With SevenNet-0 (machine-learned potential), we obtain for rocksalt ScSb (uniaxially strained by +2% along [001]) a strain energy of 2.524 meV/atom and a uniaxial stress (tension positive) of 1.534 GPa.
With PET-OMat-S (machine-learned potential), we obtain for Fe₃Ni₂ [Fmmm] (remark: without LO-TO splitting) an ω_max(Γ) of 302 cm-1.
Calculations on CuVSSe [Pmm2] with DFT (PBEsol) yield a density of states within about 0.2 eV of the Fermi energy of 0.414 states/eV per atom, a ⟨vF⟩ of 2.537 10⁵ m/s, a spin polarization P close to the Fermi level of 99.64 % and a maximum local spin moment of 1.888 Bohr magnetons.
Calculations on TiSiO₄ [Cmmm] (-2.25% biaxial strain in (010), no Poisson relaxation) with DFT (PBEsol) yield an average nearest-neighbor distance ⟨dNN⟩ of 1.788 angstrom, a minimum distance from Ti to its nearest neighbors of 1.877 angstrom and a longest Ti–neighbour distance in the first coordination sphere of 1.985 angstrom.